free-standing monolayer 1T-HfSe2 with two Se vacancies, one in each face and as close as they can be, in a periodic sheet of 46 atoms by r²SCAN+rVV10 (remark: the spin state depends on the k-mesh) -> ε$_{HOMO}$ relative to E$_{vac}$ -4.89 eV, lowest unoccupied eigenvalue aligned to the vacuum level -4.80 eV